Computed values

Experimentally, SiO2 (α-quartz, P3121) has a band gap of 8.9 eV. Calculations on fluorite-type SiO₂ with DFT-LDA yield a calculated band gap of 1.68 eV.